Calculated properties

single ruthenium atom on the (111) face of palladium | r2SCAN+rVV10 (remark: this method missed its lab check on barriers; the slab's magnetism may be an artefact) | hopping diffusion barrier in the easiest direction: 0.112 eV
oxygen–indium neutral-atom pair in isolation, lowest electronic state found, head-on collision, by centre-of-mass energy | scalar-relativistic CCSD(T) (remark: not checked against measurements) | distance of closest approach (at 1 eV): 1.486 Å | distance of closest approach (at 3 eV): 1.431 Å | distance of closest approach (at 10 eV): 1.309 Å | distance of closest approach (at 30 eV): 1.137 Å | distance of closest approach (at 100 eV): 0.893 Å | distance of closest approach (at 300 eV): 0.672 Å
amorphous Si₃N₄ with surface densities of 4.3 NH₂ and 4.3 NH per nm², reaction N-H* + SiMe2Cl2 → N-SiMe2Cl* + HCl (SiMe2Cl2 = dichlorodimethylsilane), 1.16 nm² cell, gas at 10 Pa | transition-state theory on rev-vdW-DF2//r2SCAN+rVV10 (remark: this method missed its lab check on sticking probabilities; its edge-sharing tetrahedra may be unusually reactive; one patch of a glass that a learned potential made; the slab has a lower form) | Arrhenius activation energy of the reaction from the adsorbed state (250 °C): 0.58 eV | log10 of the rate constant of the reaction from the adsorbed state in s⁻¹ (250 °C): 6.8 | log10 of the reaction probability per collision (250 °C): -6.6
interstitial Sb in organosilicate glass (SiCOH) with CH₂ making up a quarter of the inter-silicon bridges, Fermi level at mid-gap | r2SCAN (remark: not checked against measurements; the glass is a bond-switching model) | most stable charge state: 0.00 e
aqueous reaction HF + H14Si9 (SMILES [SiH2]1[SiH]2[SiH2][SiH]3[SiH2][SiH]1[SiH2][SiH]3[SiH2]2) → H15FSi9 (SMILES F[SiH]1[SiH2][SiH]2[SiH2][SiH2][SiH2][SiH]([SiH2]1)[SiH2]2), undissociated molecules at 1 mol/L in pure water, no explicit solvent | ωB97M-V/C-PCM//B3LYP-D4 (remark: checked against only a few measurements) | Gibbs energy of reaction at 25 °C: -71.8 kJ/mol
α-GaN, F_N-V_Ga pair, charge +1, spin 1, about Cs symmetry, nucleus: N with 3 Ga at 1.92 to 1.93 Å, with the most spin, mean of 2 alike | DD-PBE0 on HSE06 geometries (remark: the ground state is unsure) | isotropic ¹⁴N hyperfine coupling a: 16.4 MHz | axial ¹⁴N hyperfine coupling b (A∥ = a + 2b): 18.2 MHz | quadrupole coupling eQVzz/h of ¹⁴N: 3.87 MHz | net spin on the atom (in its Voronoi cell): 0.797 electrons
free-standing (011) slab of polar orthorhombic (Pca21) ZrO₂ with 8 cation layers, polar axis c, at -3% biaxial strain, with 1 × (OH⁻ added on the positive face and H⁺ added on the negative face) per 36 Å² cell | PBEsol on r2SCAN+rVV10 geometries (remark: not checked against measurements) | energy of the equally strained crystal that it was cut from relative to the bulk monoclinic (P21/c) phase without strain: 108.6 meV per cation
Mg-doped Ru(0001) (one substitutional dopant, site 4.2 Å below the surface) | BEEF-vdW on rescaled rev-vdW-DF2 geometries (remark: the same calculation in rev-vdW-DF2 missed its lab check on pure metals) | substitution energy (Mg taken from solid Mg, Ru returned to solid Ru): 0.57 eV
Si(100)-(2×1) with coadsorbed NH₂ and H (one pair per dimer, all NH₂ along one edge of the dimer row), band of the scissor of NH2 bonded to Si (3 modes per cell) at the reacting site before the step N-H* + SiMe3(NMe2) → N-SiMe3* + HNMe2, 1.2 nm² cell | rev-vdW-DF2 (remark: not checked against measurements) | infrared intensity (per cell, field normal to the surface): 29 km/mol
amorphous SiO2 with 4.1 OH per nm², Si atom (in C3H9Si; bonded to 3 C, and to O of the surface) of the adsorbed product of the step O-H* + SiMe3Cl → O-SiMe3* + HCl, coverage 0.69 per nm² | HSE06 ΔSCF on r2SCAN+rVV10 geometries (remark: its lab check passed, but had no case like this; one small patch, and a learned potential made the glass; the surface is metastable, as it has a lower form; the product may have lower forms) | core-level Si 2p3/2 binding energy (from the vacuum level of the adsorbate-free surface, calibrated to one measured line): 106.62 eV | core-level Si 2p3/2 binding-energy shift (relative to the substrate's own line): -2.29 eV
amorphous HfO₂ sandwiched between TiN(001) electrodes, O atom (bonded to 3 Hf at 2.01 to 2.27 Å; 1.7 Å from the defect's centre; 3.5 Å into the amorphous HfO2 from the electrode's outer plane) at an O vacancy (2.0 Å into the amorphous HfO2 from the electrode's outer plane) in a stack | LAK ΔSCF on r2SCAN geometries (remark: atoms' shifts narrowly missed their lab check; one small model of the interface; the stack has a lower, rebuilt form; the oxide's binding energies are probably too high) | core-level O 1s binding energy (from the Fermi level, calibrated to one measured line): 531.39 eV
the gas-phase dissociation SnHMe3 → SnMe3 + H | r2SCAN-D4//ωB97X-D3(BJ) (remark: not checked against measurements) | bond dissociation energy at 0 K: 3.12 eV